Within transition-state theory on rev-vdW-DF2//r2SCAN+rVV10, the reaction Si2Cl6 → Si2Cl5* + Cl* at a full inhibitor layer of aniline (bound by aniline → C6H6N* + ½ H2; 5.4 per nm²), less one molecule per cell, on clean Cu(111) (supercell area 1.48 nm², p_gas = 10 Pa) (remark: not checked against measurements; an unconfirmed saddle; the inhibitors move aside, over an unknown barrier; with estimated vibrations) is found to have a log10 of the surface reaction rate constant relative to the adsorbed state, k in s⁻¹, T = 400 °C of -4.6.

Within transition-state theory on HSE06-D3(BJ)//r2SCAN+rVV10, the reaction O-[C3H9Si]* + ZnEt2 → O-ZnEt* + [C3H9Si]Et (ZnEt2 = diethylzinc) at a full inhibitor layer of (dimethylamino)trimethylsilane (bound by SiMe3(NMe2) + H* → SiC3H9* + C2H7N; 2.5 per nm²) on amorphous HfO₂ with 6.7 OH per 100 Å² of surface (supercell area 1.19 nm², p_gas = 10 Pa) (remark: not checked against measurements; one patch of a glass that a learned potential made; with estimated vibrations) is found to have a log10 of the surface reaction rate constant relative to the adsorbed state, k in s⁻¹, T = 250 °C of -9.9.

Within transition-state theory on ωB97M-V//r2SCAN+rVV10, the reaction O-H* + Ru(EtCp)(dmpd) → O-Ru(EtCp)* + Hdmpd (Ru(EtCp)(dmpd) = (2,4-dimethylpentadienyl)(ethylcyclopentadienyl)ruthenium) at a full inhibitor layer of butylphosphonic acid (bound by BuPO3H2 + OH* → PC4H10O3* + H2O; 0.7 per nm²) on model SiOCH: methylated a-SiO₂, 2.8 Si-CH₃ nm⁻², 1.4 OH nm⁻² (supercell area 1.45 nm², p_gas = 10 Pa) (remark: not checked against measurements; from a constrained structure, not a true saddle; one patch of a glass that a learned potential made; the slab may have a lower form; the top may be a constrained point on the way into the layer; with estimated vibrations) is found to have a log10 of the surface reaction rate constant relative to the adsorbed state, k in s⁻¹, T = 250 °C of -7.0.

Within transition-state theory on rev-vdW-DF2//r2SCAN+rVV10, the reaction HfCpCl3 → Hf(C5H5)Cl2* + Cl* (HfCpCl3 = trichloro(cyclopentadienyl)hafnium) at a full inhibitor layer of butanethiol (bound by BuSH → C4H9S* + ½ H2; 6.1 per nm²), less one molecule per cell, on clean W(110) (supercell area 1.48 nm², p_gas = 10 Pa) (remark: not checked against measurements; from a constrained structure, not a true saddle; the inhibitors move aside, over an unknown barrier; the reference layer relaxed to a lower form; the top may be a constrained point on the way into the layer; with estimated vibrations) is found to have a log10 of the surface reaction rate constant relative to the adsorbed state, k in s⁻¹, T = 250 °C of -7.4.

The reaction HfCl4 → HfCl3* + Cl* at a full inhibitor layer of p-toluidine (bound by toluidine → C7H8N* + ½ H2; 1.9 per nm²), less one molecule per cell, on bare Ru(0001) (1.57 nm² cell, gas at 10 Pa) was studied in transition-state theory on optB88-vdW//r2SCAN+rVV10 (remark: not checked against measurements; with estimated vibrations), where its log10 of the surface reaction rate constant relative to the adsorbed state, k in s⁻¹, T = 250 °C equals 12.3.

The reaction O-H* + MoCl5 → O-MoCl4* + HCl at a full inhibitor layer of 1,2-ethanedithiol (bound by ethanedithiol + OH* → C2H5S2* + H2O; 2.7 per nm²) on amorphous Al₂O₃ with 7.2 OH per 100 Å² of surface (supercell area 1.11 nm², p_gas = 10 Pa) was studied in transition-state theory on rev-vdW-DF2//r2SCAN+rVV10 (remark: not checked against measurements; an unconfirmed saddle; one patch of a glass that a learned potential made; the slab has a lower form; with estimated vibrations), where its log10 of the surface reaction rate constant relative to the adsorbed state, k in s⁻¹, T = 400 °C equals -1.3.

The reaction O-[C3H9Si]* + HfCl4 → O-HfCl3* + [C3H9Si]Cl at a full inhibitor layer of (dimethylamino)trimethylsilane (bound by SiMe3(NMe2) + H* → SiC3H9* + C2H7N; 3.4 per nm²), less one molecule per cell, on Si(100)-(2×1), with one OH and one H on each dimer, and every OH on the same side of the row (1.18 nm² cell, gas at 10 Pa) was studied in transition-state theory on ωB97M-V//r2SCAN+rVV10 (remark: not checked against measurements; with estimated vibrations), where its log10 of the surface reaction rate constant relative to the adsorbed state, k in s⁻¹, T = 250 °C equals -8.1.

Within transition-state theory on rev-vdW-DF2//r2SCAN+rVV10, the reaction MoF6 → MoF5* + F* at a full inhibitor layer of acetylacetone (enol) (bound by Hacac → C5H7O2* + ½ H2; 3.4 per nm²) on clean (100) surface of TiN (supercell area 1.78 nm², p_gas = 10 Pa) (remark: not checked against measurements; each molecule is taken to wait as the bound ion; from a constrained structure, not a true saddle; its electronic state is in doubt; the adsorbed precursor is ionized, so this holds only at about one per cell; the top may be a constrained point on the way into the layer; with estimated vibrations) is found to have a log10 of the surface reaction rate constant relative to the adsorbed state, k in s⁻¹, T = 400 °C of -2.7.

The reaction MoF6 → MoF5* + F* at a full inhibitor layer of butanethiol (bound by BuSH → C4H9S* + ½ H2; 5.9 per nm²) on bare Mo(110) (1.54 nm² cell, gas at 10 Pa) was studied in transition-state theory on rev-vdW-DF2//r2SCAN+rVV10 (remark: not checked against measurements; each molecule is taken to wait as the bound ion; from a constrained structure, not a true saddle; the adsorbed precursor is ionized, so this holds only at about one per cell; the inhibitors move aside, over an unknown barrier; the top may be a constrained point on the way into the layer; with estimated vibrations), where its log10 of the surface reaction rate constant relative to the adsorbed state, k in s⁻¹, T = 400 °C equals -1.2.

Within transition-state theory on HSE06-D3(BJ)//r2SCAN+rVV10, the reaction O-[C6H11]* + HfCl4 → O-HfCl3* + [C6H11]Cl at a full inhibitor layer of 3-hexyne (bound by hexyne + H* → C6H11*; 2.8 per nm²) on Cu₂O(100) with a bridging OH density of 5.6 nm⁻², as a model of the native oxide on Cu (supercell area 1.43 nm², p_gas = 10 Pa) (remark: not checked against measurements; a higher saddle may lie on the way; an unconfirmed saddle; with estimated vibrations) is found to have a log10 of the surface reaction rate constant relative to the adsorbed state, k in s⁻¹, T = 250 °C of -21.3.

The reaction N-H* + HfCl4 → N-HfCl3* + HCl at a full inhibitor layer of octylphosphonic acid (bound by OctPO3H2 + NH2* → PC8H18O3* + NH3; 4.3 per nm²) on a-Si₃N₄ surface bearing 4.3 NH₂ groups and 4.3 NH groups per nm² (supercell area 1.16 nm², p_gas = 10 Pa) was studied in transition-state theory on optB88-vdW//r2SCAN+rVV10 (remark: not checked against measurements; from a constrained structure, not a true saddle; its edge-sharing tetrahedra may be unusually reactive; one patch of a glass that a learned potential made; the slab has a lower form; with estimated vibrations), where its log10 of the surface reaction rate constant relative to the adsorbed state, k in s⁻¹, T = 250 °C equals -26.6.

Within transition-state theory on optB88-vdW//r2SCAN+rVV10, the reaction HfCp2Cl2 → Hf(C5H5)2Cl* + Cl* (HfCp2Cl2 = dichlorobis(cyclopentadienyl)hafnium) on clean Co(0001) (supercell area 0.84 nm², p_gas = 10 Pa) (remark: r2SCAN+rVV10 missed its lab check on sticking probabilities; a higher saddle may lie on the way; crowded by its periodic images; the adsorbed molecule has a nearly broken bond) is found to have a log10 of the surface reaction rate constant relative to the adsorbed state, k in s⁻¹, T = 250 °C of 10.8.

Within transition-state theory on optB88-vdW//r2SCAN+rVV10, the reaction MoOCl3* + H2 → MoHOCl2* + HCl on N-MoOCl₃* on AlN(0001) (surface Al terminated by 75% NH₂ and 25% NH₃), formed by reaction of MoOCl₄ with N-H* and elimination of HCl (supercell area 1.00 nm², p_gas = 10 Pa) (remark: not checked against measurements; the polar slab has an unscreened field; the precursor's own reaction is doubtful) is found to have a log10 of the surface reaction rate constant relative to the adsorbed state, k in s⁻¹, T = 250 °C of 1.7, a log10(k_−1/s⁻¹) for the reverse step at 250 °C of 9.2, an Arrhenius activation energy for product desorption into the gas phase at 250 °C of 0.42 eV, a lg(k_des/s⁻¹) for gaseous product desorption, T = 250 °C of 11.1 and a log10 of the reactive sticking probability at 250 °C of -10.6.